crystal, system, theory, remark, result
surface reaction Mo(NH₃)F₄(ads) → MoF₄(ads) + NH₃(ads) on Mo/N-terminated β-Mo₂N(001), -, optB88-vdW//rev-vdW-DF2, "the same calculation in rev-vdW-DF2 missed its lab check; the barrier may be too low, as DFT didn't follow the whole path", E_a from the adsorbed reactant 0.98 eV
polar orthorhombic (Pca21) HfO₂ with Al on 6.25% of the cation sites and compensating vacancies on 1.56% of the O sites, "fully relaxed at zero stress, one Hf₃₀Al₂O₆₃ special quasirandom structure, uniform switching path that exchanges the polar and spacer layers", r²SCAN, the same calculation in r2SCAN+rVV10 missed its lab check; another path to the same state is lower; real films switch at far lower fields, "intrinsic coercive field from max. dE/dP along the path, forward switching 13.3 MV/cm; intrinsic coercive field for backward switching, from the steepest slope of the energy path 8.0 MV/cm"